r2SCAN run on GdScCu4 [P21/m] finished: magnetization M = 1.24 μ_B/atom